compound; space group; method; d_avg (Pb site to first-shell neighbours) [angstrom]
Y3Co2Pb3; C2/m, no. 12; r²SCAN; 3.206
Pd3Pb4; C2/m, no. 12; r²SCAN; 2.918